{"compound": "a free-standing (111) film of 10 cation layers cut from polar orthorhombic (Pca21) Hf0.5Zr0.5O2", "system": "polar axis c, Hf and Zr in alternate planes, with 4 H2O taken up on each face and 1 × (H⁺ taken off on the positive face and H⁺ added on the negative face) per 45 Å² cell", "method": "LDA on r2SCAN+rVV10 geometries", "remark": "not checked against measurements; some molecules are loosely bound and turn easily; sensitive to the arrangement of H", "vacuum level (VL) offset of the +P face with respect to the −P face [eV]": 0.74}